Simulation summary

- Pt$_{3}$Ga$_{5}$ (I4/m, #87): r2SCAN computed band gap 0.00 eV
- Lu2CuAl3 (R-3m), (21-31) surface: r2SCAN surface energy 1.58 J/m2